- Si4Ge3Sn (P3m1, trigonal): BLYP formation energy 0.10 eV per atom
- Ni2AsSb (Cm, monoclinic): revPBE (remark: doubtful: it includes the strain energy of another functional's geometry) formation energy -0.13 eV per atom